Computed values

LDA predicts that SrNiGa₃ (I4mm) has a density of states within about 0.2 eV of the Fermi energy of 0.479 states/eV per atom.